DFT results

Task: estimate the transition-state theory on r2SCAN+rVV10 (no better than guessing on published processes) result for the initial uptake of MoO2Cl2 after the inhibitor (dimethylamino)trimethylsilane (100 Pa; a full layer wherever it stays) on amorphous WO3 with 4.1 OH per nm² (a model of tungsten's native oxide) versus amorphous HfO2 with 6.7 OH per nm² (precursor at 10 Pa) (remark: this method missed its lab check on sticking probabilities; first steps on ideal surfaces, not a film's selectivity; one patch of a glass that a learned potential made; this approach missed its lab check on selectivity; uptake on oxidised W is rough).
Answer: log10(rate on oxidised W / rate on HfO₂) at 250 °C -13.6